r2SCAN run on crystalline AgTc/a-HfO2 gate stack (remark: a learned potential made the glass) finished: vacuum work function of the separated metal slab = 4.320 eV, W_sep (unrelaxed) = 1.543 J m⁻²
r2SCAN+rVV10 with HSE06 band edges run on I41/amd TbAsO4(100) on P63mc CdSe(10-10) (remark: 4f levels left out) finished: valence band lineup (film measured from the substrate) = -3.48 eV, conduction band lineup (film measured from the substrate) = 1.06 eV
a dielectric-dependent hybrid with spin–orbit coupling run on junction between BiSc0.75Y0.25O3 and La0.5Bi0.5ScO3, (001) orientation, at the in-plane lattice constant of CaZr0.75Ti0.25O3 finished: valence band lineup (first layer measured from the second layer) = 0.119 eV, computed band gap of the first layer = 3.616 eV, computed band gap of the second layer = 3.789 eV
r2SCAN+rVV10 with HSE06 band edges run on TiAl(101) on YF3(001) (β-YF3 structure) finished: ΦBn = 3.34 eV
r2SCAN+rVV10 run on zircon-structured HfSiO4 (101) covered by CuAu (101) (remark: this method failed a lab check: a work of adhesion's change between two substrates) finished: work of interfacial separation per unit area = 0.99 J m⁻², work of adhesion (lesser of the work of separation and twice the metal surface energy) = 0.99 J m⁻², equilibrium wetting angle θeq = 107 °
r2SCAN+rVV10 run on Re(0001) on InTaO4(−111) (wolframite structure) (remark: this method failed a lab check: a work of adhesion's change between two substrates) finished: work of interfacial separation per unit area = 1.62 J m⁻², work of adhesion (lesser of the work of separation and twice the metal surface energy) = 1.62 J m⁻², equilibrium wetting angle θeq = 120 °
HSE06 with spin–orbit coupling run on junction between In0.25Al0.25Ga0.5As and In0.125Ga0.875P, (001) orientation, at the in-plane lattice constant of GaAs finished: conduction band lineup (second layer measured from the first layer) = 0.086 eV, valence band lineup (first layer measured from the second layer) = 0.279 eV, computed band gap of the first layer = 1.382 eV, computed band gap of the second layer = 1.747 eV
r2SCAN run on HfOs/N-terminated diamond (100) finished: specific interfacial energy = 1.90 J m⁻²
r2SCAN+rVV10 run on HfN (100)/GeAsSe (001) stack finished: shortest distance across the interface = 2.70 Å, interfacial dipole energy = -2.44 eV
r2SCAN+rVV10 with HSE06 band edges run on SrMg2N2 (0001)/cubic CdSe (110) heterostructure finished: valence band lineup (film measured from the substrate) = 0.65 eV, conduction band lineup (film measured from the substrate) = 2.21 eV
r2SCAN run on crystalline Ru3Pt on amorphous HfSiO4 with 7 O/nm² between them (remark: a learned potential made the glass) finished: vacuum work function of the separated metal slab = 6.115 eV, W_sep (unrelaxed) = 0.580 J m⁻²
r2SCAN+rVV10 run on Ti (10-10)/monoclinic Ga2O3 (100) stack finished: shortest distance across the interface = 1.98 Å, interfacial dipole energy = -0.26 eV